Q: What does r2SCAN+SOC give for a substitutional Y impurity at the Ca site (Y_Ca) in Pt₃Sc₂Ca [P4/mmm] (1 in 4) (remark: doubtful: it includes the strain energy of another functional's geometry)?
A: The substitution energy is -0.5 eV.

Q: What does LDA (VWN) give for AuAgMg₂O₄ [Cmmm]?
A: The density of states within about 0.4 eV of the Fermi level is 0.301 states/eV per atom.

Task: estimate the DFT-HSE06 result for ordered Rb₂AgAsSe₀.₂₅S₃.₇₅ [P1].
Answer: lattice constant a 7.842 Å, lattice constant b 11.29 Å and lattice constant c 11.60 Å

Q: What does optPBE-vdW give for Bi substituting for Sn in Ag2MnSnS4 [I-4] (1 in 4) (remark: doubtful: it includes the strain energy of another functional's geometry)?
A: The substitution energy is 1.1 eV.

Q: What does HISS give for VSnO4 [Cmmm]?
A: The bulk modulus is 266 GPa.

Q: What does DFT-r2SCAN give for a neutral Ir vacancy in IrNi5 [P-62m] (36-atom cell)?
A: The density of states within about 0.4 eV of the Fermi level is 1.180 states/eV per atom, the spin polarisation near the Fermi level is -69.54 %, the net spin moment of the cell is 28 μB and the largest spin moment on one atom is 0.909 μB.

Task: estimate the DFT-r2SCAN result for neutral Ta on the Al site (Ta_Al) in TaAlBa₂O₆ [Fm3̄m] (40-atom cell, from the pure elements).
Answer: defect formation energy 2.4 eV

Q: What does HSE06+D3 give for a sheet of α-MgCl₂ (1 layer)?
A: The theoretical band gap is 7.5 eV.
When bulk MgCl2 (R-3m) is measured, the band gap is 9.2 eV.

Q: What does DFT-r2SCAN give for PtY₈Ge₃Te₄ [R3̄m]?
A: The lattice constant a is 8.453 Å and the lattice constant c is 21.38 Å.

Q: What does revPBE0 give for a substitutional Cl impurity at the O site (Cl_O) (site 1 of 2) in IrSr₃O₆ [R3̄] (1 in 24) (remark: not the ground state)?
A: The theoretical widest gap near the Fermi level is 2.087 eV, the theoretical gap between filled and empty levels is 2.087 eV, the net spin moment of the cell is 11 μB and the largest spin moment on one atom is 1.494 μB.

Q: What does DFT-HSE06 give for a neutral S-site vacancy (V_S) (site 1 of 2) in AuAgS₂ [P2₁/c] (32-atom cell, from the pure elements) (remark: doubtful: it includes the strain energy of another functional's geometry)?
A: The defect formation energy is 1.8 eV.

Task: estimate the DFT-PBEsol result for the (101) surface of BiZr₂O₂ [I4/mmm] (3.5 Å film).
Answer: density of states within about 0.2 eV of the Fermi level 0.375 states/eV per atom

Task: estimate the DFT-HSE06 result for the (100) surface of ScY₂Ge₂ [P4/mbm] (7.3 Å film).
Answer: density of states within about 0.2 eV of the Fermi level 1.027 states/eV per atom

Task: estimate the DFT-HSE06 result for neutral H at an interstitial site (Hᵢ) in Sr₄Ba₅ [I4/mmm] (27-atom cell).
Answer: density of states within about 0.4 eV of the Fermi level 1.182 states/eV per atom

Task: estimate the MACE-MPA-0 (machine-learned potential) result for a substitutional Ni impurity at the Pd site (Ni_Pd) in PdRhSc₂ [P4/mmm] (1 in 8).
Answer: substitution energy 0.9 eV

Task: estimate the DFT-PBEsol result for Sn₂Zr₅HfGe [Amm2].
Answer: density of states within about 0.4 eV of the Fermi level 0.612 states/eV per atom and energy of mixing from Hf6Sn2Ge and Zr6Sn2Ge in the P-62m structure -12.87 meV/atom